Calculated properties

intermetallic Ti2TaMo2Ru2 (space group Pnma) by DFT (r2SCAN) -> calculated density 10.39 g/cm3, energy relative to competing phases 35 meV per atom, cohesion energy 6.40 eV/atom, N(EF) 0.26 per eV per atom
Ti6TaRu7 (space group R-3), (10-10) surface by DFT (r2SCAN) -> surface energy σ 2.84 J/m^2
intermetallic ReAl6 (space group Cmcm) by DFT (r2SCAN) -> heat of formation -0.21 eV/atom
FeSn2 (space group I4/mcm), (101) surface by DFT (r2SCAN) -> electron work function 4.29 eV
Ti2TaSiB2 (space group Cmcm) by DFT (r2SCAN) -> average volume per atom 12.1 Å³ per atom
AuAlS2 (gold aluminum sulfide) (space group Pna21) by hybrid DFT (HSE06) -> net magnetic moment μ 0.00 μB per atom
SnCdAg2Se2S2(11-1) slab (space group P2/m) by the study of adsorption in HSE06 (starting from r2SCAN+rVV10's structures) -> oxygen adsorption energy calculated with the HSE06 hybrid functional 1.96 eV, sulfur adsorption energy calculated with the HSE06 hybrid functional 0.72 eV, HSE06 adsorption energy difference ΔE_O* − ΔE_S* 1.24 eV
ordered In0.5Ga0.5P (space group Pmc21) by HSE06 with spin-orbit coupling where it matters, at 300 K -> hole density-of-states effective mass (HSE06) 0.54 m_0